Simulation summary

## clean (100) surface of TiN, MoCl5 adsorbed on a full inhibitor layer of hexafluoroacetylacetone (enol) (bound by Hhfac → C5HO2F6* + ½ H2; 2.8 per nm²), 1.78 nm² supercell
transition-state theory on r²SCAN+rVV10 results
remark: not checked against measurements; the adsorbed precursor is ionized, so this holds only at about one per cell; with estimated vibrations
Arrhenius E_a for molecular desorption at 400 °C: 0.68 eV
log10(ν_des / s⁻¹) for desorption of the intact molecule at 400 °C: 16.8
log10 of the rate constant for non-dissociative desorption in s⁻¹ at 250 °C: 10.2
log10 of the rate constant for non-dissociative desorption in s⁻¹ at 400 °C: 11.7
log10 of the rate constant for non-dissociative desorption in s⁻¹ at 550 °C: 12.6

## amorphous SiO2 with 4.1 OH per nm², bis(ethylcyclopentadienyl)ruthenium adsorbed on a full inhibitor layer of butylphosphonic acid (bound by BuPO3H2 + OH* → PC4H10O3* + H2O; 3.4 per nm²), 1.45 nm² cell
transition-state theory on ωB97M-V//r²SCAN+rVV10 results
remark: not checked against measurements; one patch of a glass that a learned potential made; the slab has a lower form; with estimated vibrations
Arrhenius E_a for molecular desorption at 250 °C: 0.75 eV
log10 of the rate constant for non-dissociative desorption in s⁻¹ at 150 °C: 9.3
log10 of the rate constant for non-dissociative desorption in s⁻¹ at 250 °C: 11.0
log10 of the rate constant for non-dissociative desorption in s⁻¹ at 350 °C: 12.1

## pristine Cu(111), MoCl5 adsorbed on a full inhibitor layer of acetic acid (bound by AcOH → C2H3O2* + ½ H2; 6.7 per nm²), 1.48 nm² supercell
transition-state theory on r²SCAN+rVV10 results
remark: not checked against measurements; the adsorbed precursor is ionized, so this holds only at about one per cell; with estimated vibrations
Arrhenius E_a for molecular desorption at 400 °C: 1.15 eV
log10(ν_des / s⁻¹) for desorption of the intact molecule at 400 °C: 16.8
log10 of the rate constant for non-dissociative desorption in s⁻¹ at 250 °C: 5.7
log10 of the rate constant for non-dissociative desorption in s⁻¹ at 400 °C: 8.2
log10 of the rate constant for non-dissociative desorption in s⁻¹ at 550 °C: 9.8

## bare W(110), MoCl5 adsorbed on a full inhibitor layer of acetylacetone (enol) (bound by Hacac → C5H7O2* + ½ H2; 2.7 per nm²), less one molecule per cell,, 1.48 nm² cell
transition-state theory on r²SCAN+rVV10 results
remark: not checked against measurements; with estimated vibrations
Arrhenius E_a for molecular desorption at 400 °C: 6.68 eV
log10(ν_des / s⁻¹) for desorption of the intact molecule at 400 °C: 18.7
log10 of the rate constant for non-dissociative desorption in s⁻¹ at 250 °C: -45.7
log10 of the rate constant for non-dissociative desorption in s⁻¹ at 400 °C: -31.4
log10 of the rate constant for non-dissociative desorption in s⁻¹ at 550 °C: -22.3

## amorphous Al2O3 with 7.2 OH per nm², tricarbonyl(2,3-dimethylbutadiene)ruthenium adsorbed, 1.11 nm² cell
transition-state theory on optB88-vdW//r²SCAN+rVV10 results
remark: not checked against measurements; one patch of a glass that a learned potential made; the slab has a lower form
Arrhenius E_a for molecular desorption at 250 °C: 1.02 eV
log10 of the rate constant for non-dissociative desorption in s⁻¹ at 150 °C: 6.0
log10 of the rate constant for non-dissociative desorption in s⁻¹ at 250 °C: 8.4
log10 of the rate constant for non-dissociative desorption in s⁻¹ at 350 °C: 9.9
log10 of the rate constant for non-dissociative desorption in s⁻¹ at 450 °C: 11.0

## NH2/NH-terminated amorphous Si3N4 (4.3 NH2/nm², 4.3 NH/nm²), HfCl4 adsorbed on a full inhibitor layer of butanoic acid (bound by nPrCOOH + NH2* → C4H7O2* + NH3; 4.3 per nm²), 1.16 nm² supercell
transition-state theory on optB88-vdW//r²SCAN+rVV10 results
remark: not checked against measurements; one patch of a glass that a learned potential made; the slab has a lower form; with estimated vibrations
Arrhenius E_a for molecular desorption at 250 °C: 1.16 eV
log10 of the rate constant for non-dissociative desorption in s⁻¹ at 150 °C: 5.0
log10 of the rate constant for non-dissociative desorption in s⁻¹ at 250 °C: 7.6
log10 of the rate constant for non-dissociative desorption in s⁻¹ at 350 °C: 9.4

## hydroxylated m-ZrO2(-111), bridging OH coverage 4.5 nm⁻², tetrakis(dimethylamido)hafnium adsorbed on a full inhibitor layer of butylphosphonic acid (bound by BuPO3H2 + OH* → PC4H10O3* + H2O; 4.5 per nm²), 1.33 nm² supercell
transition-state theory on optB88-vdW//r²SCAN+rVV10 results
remark: not checked against measurements; the reference layer relaxed to a lower form; with estimated vibrations
Arrhenius E_a for molecular desorption at 250 °C: 0.88 eV
log10 of the rate constant for non-dissociative desorption in s⁻¹ at 150 °C: 8.5
log10 of the rate constant for non-dissociative desorption in s⁻¹ at 250 °C: 10.6
log10 of the rate constant for non-dissociative desorption in s⁻¹ at 350 °C: 11.9

## amorphous HfO2 with 6.7 OH per nm², tricarbonyl(trimethylenemethane)ruthenium adsorbed, 1.19 nm² cell
transition-state theory on r²SCAN+rVV10 results
remark: not checked against measurements; one patch of a glass that a learned potential made
Arrhenius E_a for molecular desorption at 250 °C: 0.75 eV
log10(ν_des / s⁻¹) for desorption of the intact molecule at 250 °C: 17.0
log10 of the rate constant for non-dissociative desorption in s⁻¹ at 150 °C: 8.0
log10 of the rate constant for non-dissociative desorption in s⁻¹ at 250 °C: 9.8
log10 of the rate constant for non-dissociative desorption in s⁻¹ at 350 °C: 10.9
log10 of the rate constant for non-dissociative desorption in s⁻¹ at 450 °C: 11.7